monoclinic Pt$_{2}$Ag(001) [P2$_{1}$/m], film 8.3 angstroms in thickness by DFT (r2SCAN) → work function 4.6 eV
anti-rutile Ti$_{2}$N, Hf-on-Ti substitution, dopant: Hf, 6.25% by DFT (r2SCAN) → density of states within about 0.4 eV of the Fermi level 0.468 states/eV per atom
RuNi5 [Pmmn] by HISS → density of states within about 0.4 eV of the Fermi level 0.234 states/eV per atom, spin polarisation near the Fermi level -31.60 %, largest spin moment on one atom 2.009 μB
monoclinic Sc$_{5}$S$_{7}$ [C2/m], O-on-S substitution (site 4 of 4), substitution level 1/21 by MACE-MPA-0 (machine-learned potential) → substitution energy -1.7 eV
monoclinic Nb$_{2}$VSe$_{4}$(010) [C2/m], film 3.4 angstroms in thickness by hybrid DFT (HSE06) (remark: not the ground state; doubtful: it includes the strain energy of another functional's geometry) → surface energy 0.7 J/m2
monoclinic LiN$_{3}$ [C2/m], Mg-on-Li substitution, substitution level 1/12 by DFT (r2SCAN) (remark: doubtful) → net spin moment of the cell 0.912 μB
hexagonal TiIrGe [P-62c], Ga-on-Ge substitution, substitution level 1/12 by DFT (r2SCAN) (remark: doubtful: the average over energy may be far from the value at the Fermi level itself, and can even change the other way) → density of states within about 0.4 eV of the Fermi level 0.379 states/eV per atom
NiSnBi, (11-20)-oriented film, ~8 Å thick, indexed on the ordered crystal's axes, outermost Sn replaced by In by DFT (r2SCAN) → work function 4.5 eV
tetragonal Sr$_{4}$SnP [P4/mmm] by DFT (PBEsol) → volume 36 Å³/atom
MgHgZn3Te5 [Cm], neutral Mg-on-Zn antisite (site 2 of 3), 30-atom cell by DFT (r2SCAN) → calculated widest gap near the Fermi level 0.991 eV, calculated gap between filled and empty levels 0.991 eV
tetragonal NbCrN [P4/nmm], Sb-on-Nb substitution, substitution level 1/8 by DFT (PBEsol) → density of states within about 0.4 eV of the Fermi level 0.466 states/eV per atom
SrCuTeF [P4/nmm] by DFT (r2SCAN) → calculated widest gap near the Fermi level 1.845 eV, calculated gap between filled and empty levels 1.845 eV
MgZrRhNi [F-43m], neutral Zr-on-Mg antisite, 32-atom cell by HSEsol → density of states within about 0.4 eV of the Fermi level 0.539 states/eV per atom
Mg2ZnCd2O5 [Cm] by SevenNet-0 (machine-learned potential) → formation energy -1.8 eV/atom
NbMnPd14 [P4/mmm], neutral Pd vacancy (site 3 of 5), 32-atom cell by DFT (PBEsol) → density of states within about 0.4 eV of the Fermi level 1.058 states/eV per atom, spin polarisation near the Fermi level -0.61 %, net spin moment of the cell 9.108 μB, largest spin moment on one atom 3.888 μB
monoclinic Tl$_{2}$BiAsTe$_{4}$ [P2/m], neutral O interstitial defect, 32-atom supercell, referenced to the pure elements by optPBE-vdW (remark: doubtful: it includes the strain energy of another functional's geometry) → formation energy 0.2 eV
monoclinic Ga$_{5}$PAs$_{2}$Sb$_{2}$(010) [Cm], film 4.1 angstroms in thickness by hybrid DFT (HSE06) → ionization energy 5.6 eV
monoclinic Sc$_{4}$In$_{2}$AlN$_{7}$ [C2/m], Ti-on-Sc substitution (site 2 of 2), substitution level 1/8 by SevenNet-l3i5+D3(BJ) (machine-learned potential) → substitution energy 0.8 eV
ilmenite-type ZnTiO$_{3}$ by evGW@r²SCAN → calculated widest gap near the Fermi level 6.258 eV, calculated gap between filled and empty levels 6.258 eV; vs lab value: band gap = 3.06 eV
hexagonal Y$_{3}$MnAl$_{3}$Si$_{2}$ [P-62m] by PBEsol+DMFT (remark: not the ground state) → largest lasting moment of a d shell in the paramagnet 2.315 μB, largest instantaneous moment of a d shell 2.786 μB
triclinic ZrBr$_{2}$I$_{2}$ [P-1] by DD-r²SCANH → calculated widest gap near the Fermi level 3.829 eV, calculated gap between filled and empty levels 3.829 eV
orthorhombic MgCdZnTe$_{3}$ [Imm2], Se-on-Te substitution (next to 2 Mg and 2 Zn), substitution level 1/15 by DFT-LDA → calculated widest gap near the Fermi level 0.983 eV, calculated gap between filled and empty levels 0.983 eV
cubic Sc$_{2}$Ru$_{6}$B [Fm-3m] by HSE12s → density of states within about 0.4 eV of the Fermi level 0.784 states/eV per atom
Ba2Sb2AsP3 [P1] by DFT (PBEsol) → volume 27 Å³/atom
rhombohedral FeIr$_{2}$Pd(11-20) [R3m], film 5.4 angstroms in thickness by hybrid DFT (HSE06) → net magnetic moment 1.0 μB/atom
K2SnSe3 [P-1], neutral Se-on-Sn antisite, 36-atom cell, from the pure elements by DFT-LDA (remark: doubtful: it includes the strain energy of another functional's geometry) → formation energy 1.9 eV
trigonal GeSi$_{5}$C$_{2}$(11-20) [P3m1], film 5.0 angstroms in thickness by DFT (PBEsol) → work function 5.1 eV
hexagonal CoNiCu$_{2}$(11-20) [P-6m2], film 7.4 angstroms in thickness by DFT (PBEsol) → surface energy 2.3 J/m2
Ba2BiTaO6 [R-3], Na substituting for Ta, 1 in 4 by DFT (PBEsol) → substitution energy 8.7 eV
monoclinic Ge$_{8}$S$_{3}$Te$_{5}$ [Pm], neutral Ge-on-S antisite defect (site 1 of 3), 32-atom host supercell by DFT-LDA → calculated gap between filled and empty levels 0.000 eV
Zr6Co6Li2Ni [Immm] by PET-OMat-S (machine-learned potential) → transverse speed of sound in a polycrystal 1.949 km/s, elastic Debye temperature 263.1 K
tetragonal Nb$_{5}$Mo$_{4}$Ru(110) [P4/mmm], film 9.0 angstroms in thickness by hybrid DFT (HSE06) (remark: doubtful: it includes the strain energy of another functional's geometry) → surface energy 2.9 J/m2